Compound	Symmetry	Method	Mean atomic volume [Å^3/atom]
Ba3N2	P-3m1	DFT-r2SCAN	30.8